DFT results

hydroxylated (101) surface of α-cristobalite SiO2, 4.9 OH nm⁻², all single silanols, reaction O-SiMe3* + ZrCl4 → O-ZrCl3* + SiMe3Cl (inhibitor's displacement; following O-H* + SiMe3(NMe2) → O-SiMe3* + HNMe2; the grafted Si is bonded to one O of the surface), surface supercell of 1.63 nm² by r2SCAN+rVV10 => transition-state Bader charge of the reacting O atom -1.55 e, transition-state Bader charge of the reacting Si atom 2.82 e, transition-state Bader charge of the reacting Zr atom 2.52 e, transition-state Bader charge of the reacting Cl atom -0.63 e